Computed values

PtSiSb (Pbca, No. 61)
functional: HSE06
calculated lowest direct bandgap: 0.59 eV

Bi4SiSe7 (P-3m1, No. 164)
functional: HSE06
calculated lowest direct bandgap: 0.59 eV
calculated fundamental gap including spin–orbit effects: 0.00 eV